Q: What does DFT-r2SCAN give for cubic copper (Cu) [Fm-3m, #225] (pulled along [100] under a steady isostatic pressure of 4 GPa, otherwise free to deform, stress and strain zeroed after pressurization)?
A: The spacing of the Cu-Cu neighbours stretched most by the load at 0% strain in tension is 2.507 angstrom, the spacing of the Cu-Cu neighbours stretched most by the load at 1% strain in tension is 2.515 angstrom, the spacing of the Cu-Cu neighbours stretched most by the load at 2.5% strain in tension is 2.527 angstrom, the spacing of the Cu-Cu neighbours stretched most by the load at 5% strain in tension is 2.548 angstrom and the spacing of the Cu-Cu neighbours stretched most by the load at 7.5% strain in tension is 2.572 angstrom.